Calculated properties

HSE06 on r²SCAN geometries gives one additional Li atom in a densified amorphous SiO2 network (electron chemical potential at midgap) (remark: not checked against measurements; the glass is a bond-switching model) a minimum-energy charge state q of 1 e.
PBEsol ΔSCF on HSE06+D3(BJ) geometries predicts that an O atom (bonded to 4 Hf at 2.09 to 2.43 Å; 2.6 Å from the defect's centre; 3.0 Å into the amorphous HfO2 from the interface) at an O dangling bond (backed by two Hf) (charge -1; 1.2 Å into the amorphous HfO2 from the interface) in a stack of non-crystalline HfO2 on top of a single MoS2 monolayer (remark: atoms' shifts narrowly missed their lab check; one small model of the interface) has an O 1s CLS vs. mean BE inside defect-free a-HfO2 of -0.32 eV, an initial-state part of ΔE_B(O 1s) w.r.t. the mean E_B of interior sites in amorphous HfO2 with the defect absent of -0.37 eV and an O 1s final-state shift, referenced to the mean peak position in the interior of the pristine amorphous HfO2 of 0.05 eV.
ωB97M-V//ωB97X-D3(BJ) predicts that the gas-phase dissociation CFCl2I⁺ → CCl2I⁺ + F (remark: not checked against measurements) has a 0 K dissociation energy of 2.36 eV.
r²SCAN+rVV10 gives a C atom (bonded to 3 H and Si; one of 3 alike) of intact adsorbed SiHMe3 on dried amorphous SiO2, with strained, exposed Si and 1.4 free OH per nm² (coverage 0.69 per nm²) (remark: one small patch, and a learned potential made the glass; the surface is metastable, as it has a lower form; at best metastable, as a reacted form is lower) a bonded C–H distance of 1.09 Å, a bonded C–Si distance of 1.85 Å and a vertical offset Δz from the highest non-H atom of the pre-adsorption surface of 1.0 Å.
r²SCAN+rVV10//rev-vdW-DF2 predicts that MoF3(ads) → MoF2(ads) + F(ads) on the Mo(321) surface (remark: this method puts whole depositions too far uphill) has a reaction energy with each species adsorbed separately of -0.73 eV.
DFT (r2SCAN) predicts that Cl substituting for Al at the coincidence interface of NiAl(110) with Ta-terminated WC-type TaN(0001) (substituting on the most compressed Al site, one solute atom per 1.51 nm², matched at 13:20 surface cells, rotated by 16.1°, TaN strained by 1.5% and -0.6%) (remark: not checked against measurements; an idealized interface, with no sites tried inside the TaN) has a segregation energy E_seg (zero: solute substituting in bulk NiAl, negative: bound) of -1.26 eV.
DFT (r2SCAN) gives an O atom (bonded to 1 In, 1 Ga and 2 Zn at 1.88 to 2.23 Å) in amorphous InGaZnO4 (cooled at 3 K/ps) (defect-free, quenched sample 1) (remark: such values missed their lab check; a learned potential made the glass) an oxygen-17 quadrupolar coupling C_Q of -2.29 MHz and an asymmetry parameter η of the electric field gradient tensor of 0.40.
HSE06-D3(BJ)//r²SCAN+rVV10 gives the reaction O-H* + SiH2Cl2 → O-SiH2Cl* + HCl (first ligand exchange) on α-phase Al2O3(0001) surface after hydroxylation, with an areal density of bridging OH of 15.3 nm⁻² (surface supercell of 1.37 nm²) (remark: not checked against measurements) an adsorption energy before reaction (negative if bound) of -0.74 eV, an E_rxn (separated products vs. separated reactants) of -0.07 eV, a reaction energy for the lowest-energy site found, between separated reactants and separated products of -0.52 eV, a reaction energy excluding product desorption (separated reactants to adsorbed products) of -0.44 eV and an energy required to desorb the gaseous product of 0.37 eV.
DD-RSH-CAM predicts that a K dopant on a Si site (K_Si) in 4H-SiC (P63mc) (Wyckoff 2a site, 4-fold coordinated by C, mean neighbour distance 1.88 Å) has a nearest-neighbour K–C distance, charge state -2 of 2.27 Å, an off-center displacement of K (charge state -2) of 0.18 Å, a nearest-neighbour K–C distance, charge state -3 of 2.36 Å and an off-center displacement of K (charge state -3) of 0.02 Å.
harmonic transition-state theory on rev-vdW-DF2 gives the reaction TiBr4* + SiI3* → TiBr3* + SiBrI3* on Si-terminated C54-TiSi2(111) (remark: this method missed its lab check on barriers; further bonds break past the saddle) a log10 of the forward rate constant in site⁻¹ s⁻¹ at 200 °C and unit coverages of 3.9, a log10 of the forward rate constant in site⁻¹ s⁻¹ at 300 °C and unit coverages of 5.6, a log10 of the forward rate constant in site⁻¹ s⁻¹ at 400 °C and unit coverages of 6.8 and a log10 k_b (s⁻¹ per site, unit coverages) at 300 °C of 13.1.
r²SCAN-D4//PBE0-D3(BJ) gives the gas-phase reaction WH6 + H2O → WH5(OH) + H2 (remark: not checked against measurements; the reactants first form a complex; the barrier from the reactants' complex may be much higher) a single-step enthalpy of the transition state relative to separated reactants at 298 K of -39.4 kJ mol⁻¹.
transition-state theory on r²SCAN+rVV10 gives tetrakis(dimethylamido)titanium adsorbed on clean Ru(0001) surface (supercell area of 1.01 nm²) (remark: crowded by its periodic images) a molecular desorption activation energy from the local Arrhenius slope at 250 °C of 3.72 eV, a log₁₀ of the Arrhenius prefactor for desorption of the intact molecule, in s⁻¹, at 250 °C of 23.8, a lg(k_des/s⁻¹), molecular desorption, T = 150 °C of -20.6, a lg(k_des/s⁻¹), molecular desorption, T = 250 °C of -12.1, a lg(k_des/s⁻¹), molecular desorption, T = 350 °C of -6.3 and a lg(k_des/s⁻¹), molecular desorption, T = 450 °C of -2.2.